First-principles data

elementary step Al(C2H5)3Cl* + RuCl(CO)3* → Al(C2H5)2Cl* + Ru(C2H5)Cl(CO)3* on Al/Ru-terminated RuAl(110) / harmonic transition-state theory on rev-vdW-DF2 (remark: this method missed its lab check on barriers; a bond is so stretched that an adsorbate may be little more than its pieces; a lower path, on which other bonds change too, may exist; the barrier may be far too high, as the path may not begin at the reactant's lowest pose; only an estimate, as no saddle converged) / base-10 logarithm of the per-site forward rate constant in s⁻¹ at 200 °C and unit coverages: -9.6 / base-10 logarithm of the per-site forward rate constant in s⁻¹ at 300 °C and unit coverages: -5.8 / base-10 logarithm of the per-site forward rate constant in s⁻¹ at 400 °C and unit coverages: -3.1
reaction TaH(NH3)Cp2* → TaHCp2* + NH3* on N-terminated ε-TaN(10-11) / harmonic transition-state theory on r²SCAN+rVV10//rev-vdW-DF2 (remark: the same calculation in rev-vdW-DF2 missed its lab check on barriers; an adsorbate's ring lies on the surface, and has nearly left its metal; the barrier may be far too high, as the path may not begin at the reactant's lowest pose) / base-10 logarithm of the forward reaction rate constant in s⁻¹ at 200 °C: 4.4 / base-10 logarithm of the forward reaction rate constant in s⁻¹ at 300 °C: 6.0 / base-10 logarithm of the forward reaction rate constant in s⁻¹ at 400 °C: 7.1 / common logarithm of the rate constant of the back reaction in s⁻¹ per site, at 300 °C and unit coverages: -9.5
splitting of surface-bound Al(CH3)2Cl into surface-bound Al(CH3)2 and Cl on the Al/Rh-terminated (110) face of RhAl already carrying 11.9 adsorbed fluorine atoms per square nanometer, 1.01 nm² surface supercell / harmonic transition-state theory on r²SCAN+rVV10//rev-vdW-DF2 (remark: the same calculation in rev-vdW-DF2 missed its lab check on clean surfaces' barriers; the surface itself rearranges; the layer rearranges into a higher form than its reference, and a lower one may exist; an adsorbed state may be short-lived; it may split as it lands; the layer has a lower arrangement that the search missed; may include a further rebuilding of the surface; may be too fast, as any rise to the separated fragments isn't counted) / base-10 logarithm of the forward reaction rate constant in s⁻¹ at 200 °C: 10.0 / base-10 logarithm of the forward reaction rate constant in s⁻¹ at 300 °C: 10.8 / base-10 logarithm of the forward reaction rate constant in s⁻¹ at 400 °C: 11.3
SiBr(CH3)3* fragmentation step giving SiBr(CH3)2* + CH3* on an W(110) slab / harmonic transition-state theory on optB88-vdW//rev-vdW-DF2 (remark: the same calculation in rev-vdW-DF2 missed its lab check on barriers; only an estimate, as no saddle converged; further bonds break past the saddle) / base-10 logarithm of the forward reaction rate constant in s⁻¹ at 200 °C: 3.8 / base-10 logarithm of the forward reaction rate constant in s⁻¹ at 300 °C: 5.5 / base-10 logarithm of the forward reaction rate constant in s⁻¹ at 400 °C: 6.7 / log10 of the reaction probability per incident gas molecule at 300 °C: -3.5
reaction Ru(tmm)(CO)3* → Ru(tmm)(CO)2* + CO* on Ru(10-15) precovered with 8.9 NH per nm², 1.69 nm² cell, tmm: trimethylenemethane / harmonic transition-state theory on RPBE//rev-vdW-DF2 (remark: may be too fast, as any rise to the separated fragments isn't counted; the reactant is unbound in this method, so this means little) / base-10 logarithm of the forward reaction rate constant in s⁻¹ at 200 °C: 10.6 / base-10 logarithm of the forward reaction rate constant in s⁻¹ at 300 °C: 10.9 / base-10 logarithm of the forward reaction rate constant in s⁻¹ at 400 °C: 11.2
the reaction Rh(CH2CHCH2)3* + H* → Rh(CH2CHCH2)2* + CH3CHCH2* on Rh(111) precovered with 5.1 H per nm², 1.57 nm² cell / harmonic transition-state theory on rev-vdW-DF2 (remark: this method missed its lab check on clean surfaces' barriers; a lower path, on which other bonds change too, may exist; the path may rise further; only an estimate, as no saddle converged; may be too fast, as any rise to the separated fragments isn't counted) / base-10 logarithm of the per-site forward rate constant in s⁻¹ at 200 °C and unit coverages: 6.2 / base-10 logarithm of the per-site forward rate constant in s⁻¹ at 300 °C and unit coverages: 7.2 / base-10 logarithm of the per-site forward rate constant in s⁻¹ at 400 °C and unit coverages: 7.8
Cl transfer to the surface (SiCl4* → SiCl3* + Cl*) on the Si-terminated TaSi2(10-12) slab with a preadsorbed I layer of 6.5 atoms nm⁻², 1.53 nm² surface supercell / harmonic transition-state theory on RPBE//rev-vdW-DF2 (remark: the surface itself rearranges; an adsorbed state may be short-lived; the barrier may be too high, as the path starts above the reactants' lowest state; the layer rearranges into a higher form than its reference, and a lower one may exist; the search may have missed a lower arrangement of the layer; DFT didn't follow the whole path; may be too fast, as any rise to the separated fragments isn't counted; the reactant is unbound in this method, so this means little) / base-10 logarithm of the forward reaction rate constant in s⁻¹ at 200 °C: -30.8 / base-10 logarithm of the forward reaction rate constant in s⁻¹ at 300 °C: -23.3 / base-10 logarithm of the forward reaction rate constant in s⁻¹ at 400 °C: -18.1
surface reaction Al(N(CH3)2)3(ads) + NiCl2(ads) → Al(N(CH3)2)3Cl(ads) + NiCl(ads) on Al-terminated Ni2Al3(10-11) / harmonic transition-state theory on RPBE//rev-vdW-DF2 / base-10 logarithm of the per-site forward rate constant in s⁻¹ at 200 °C and unit coverages: -3.9 / base-10 logarithm of the per-site forward rate constant in s⁻¹ at 300 °C and unit coverages: -1.2 / base-10 logarithm of the per-site forward rate constant in s⁻¹ at 400 °C and unit coverages: 0.7 / common logarithm of the rate constant of the back reaction in s⁻¹ per site, at 300 °C and unit coverages: 6.7
the reaction SiH3CH3* → SiH2CH3* + H* on Si-terminated NbSi2(10-12) precovered with 3.9 N(CH3)2 per nm², 1.53 nm² cell / harmonic transition-state theory on r²SCAN+rVV10//rev-vdW-DF2 (remark: the same calculation in rev-vdW-DF2 missed its lab check on clean surfaces' barriers; an adsorbed state may be short-lived; the layer rearranges into a higher form than its reference, and a lower one may exist) / base-10 logarithm of the forward reaction rate constant in s⁻¹ at 200 °C: 9.8 / base-10 logarithm of the forward reaction rate constant in s⁻¹ at 300 °C: 9.9 / base-10 logarithm of the forward reaction rate constant in s⁻¹ at 400 °C: 10.1
hydrogen transfer to the surface (Si3H8* → SiH3SiHSiH3* + H*) on Si-terminated C54-TiSi2(111) with an initial I adatom density of 5.9 nm⁻², 1.36 nm² surface supercell / harmonic transition-state theory on RPBE//rev-vdW-DF2 (remark: it may split as it lands; the layer has a lower arrangement that the search missed; the reactant is unbound in this method, so this means little) / base-10 logarithm of the forward reaction rate constant in s⁻¹ at 200 °C: -6.9 / base-10 logarithm of the forward reaction rate constant in s⁻¹ at 300 °C: -3.8 / base-10 logarithm of the forward reaction rate constant in s⁻¹ at 400 °C: -1.5
reaction Cu(acac)2* → Cu(acac)* + acac* on Al-terminated θ-CuAl2(001) precovered with 1.6 acac per nm², 1.83 nm² cell, acac: acetylacetonate / harmonic transition-state theory on rev-vdW-DF2 (remark: this method missed its lab check on clean surfaces' barriers; the surface itself rearranges; the layer rearranges into a higher form than its reference, and a lower one may exist; an adsorbed state may be short-lived; it may split as it lands; the saddle has no imaginary mode on a rigid slab; the saddle is mainly another motion than the bond's breaking; may be too fast, as any rise to the separated fragments isn't counted) / base-10 logarithm of the forward reaction rate constant in s⁻¹ at 200 °C: 10.7 / base-10 logarithm of the forward reaction rate constant in s⁻¹ at 300 °C: 11.1 / base-10 logarithm of the forward reaction rate constant in s⁻¹ at 400 °C: 11.4
splitting of SiF2N(CH3)2* into N(CH3)2* and SiF2* on the silicon-terminated (021) face of ZrSi2 (c the shortest axis, b the longest) / harmonic transition-state theory on r²SCAN+rVV10//rev-vdW-DF2 (remark: the same calculation in rev-vdW-DF2 missed its lab check on barriers) / base-10 logarithm of the forward reaction rate constant in s⁻¹ at 200 °C: 3.7 / base-10 logarithm of the forward reaction rate constant in s⁻¹ at 300 °C: 5.2 / base-10 logarithm of the forward reaction rate constant in s⁻¹ at 400 °C: 6.3 / common logarithm of the rate constant of the back reaction in s⁻¹ per site, at 300 °C and unit coverages: 2.3
the reaction NiCp(NO)* → Ni(Cp)* + NO* on Al/Ni-terminated NiAl(110) precovered with 2.1 CH3CH(CH2)CH3 per nm², 0.94 nm² cell / harmonic transition-state theory on rev-vdW-DF2 (remark: this method missed its lab check on clean surfaces' barriers; may be too fast, as any rise to the separated fragments isn't counted) / base-10 logarithm of the forward reaction rate constant in s⁻¹ at 200 °C: 4.8 / base-10 logarithm of the forward reaction rate constant in s⁻¹ at 300 °C: 6.3 / base-10 logarithm of the forward reaction rate constant in s⁻¹ at 400 °C: 7.3 / base-10 logarithm of the reaction probability per incident gas molecule at 300 °C, if not blocked by the layer: 0.0
Ir(CH2CHCH2)(CO)3* + O* → Ir(CH2CCH2)(CO)3* + OH* on Ir(211) (7.7 O/nm² precoverage), 1.82 nm² surface supercell / harmonic transition-state theory on optB88-vdW//rev-vdW-DF2 (remark: the same calculation in rev-vdW-DF2 missed its lab check on clean surfaces' barriers; an adsorbed state may be short-lived; it may split as it lands; the barrier may be too high, as the path starts above the reactants' lowest state; may be too fast, as any rise to the separated fragments isn't counted) / base-10 logarithm of the per-site forward rate constant in s⁻¹ at 200 °C and unit coverages: -7.9 / base-10 logarithm of the per-site forward rate constant in s⁻¹ at 300 °C and unit coverages: -4.4 / base-10 logarithm of the per-site forward rate constant in s⁻¹ at 400 °C and unit coverages: -1.9
SiH2Cl2* → SiHCl2* + H* on Br-precovered, Si-terminated tetragonal WSi2(112) (6.4 Br/nm²), 1.24 nm² surface supercell / harmonic transition-state theory on RPBE//rev-vdW-DF2 (remark: the surface itself rearranges; an adsorbed state may be short-lived; the layer has a lower arrangement that the search missed; the barrier may be too high, as the path starts above the reactants' lowest state; the layer rearranges into a higher form than its reference, and a lower one may exist; the reactant is unbound in this method, so this means little) / base-10 logarithm of the forward reaction rate constant in s⁻¹ at 200 °C: -12.5 / base-10 logarithm of the forward reaction rate constant in s⁻¹ at 300 °C: -8.2 / base-10 logarithm of the forward reaction rate constant in s⁻¹ at 400 °C: -5.2
HCHO* dissociation to HCO* and H* on the PhEt-covered Mo(110) surface (1.7 PhEt/nm²), 1.75 nm² cell, PhEt: ethylbenzene / harmonic transition-state theory on optB88-vdW//rev-vdW-DF2 (remark: the same calculation in rev-vdW-DF2 missed its lab check on clean surfaces' barriers; the search may have missed a lower arrangement of the layer) / base-10 logarithm of the forward reaction rate constant in s⁻¹ at 200 °C: 9.8 / base-10 logarithm of the forward reaction rate constant in s⁻¹ at 300 °C: 10.4 / base-10 logarithm of the forward reaction rate constant in s⁻¹ at 400 °C: 10.8 / common logarithm of the rate constant of the back reaction in s⁻¹ per site, at 300 °C and unit coverages: 5.2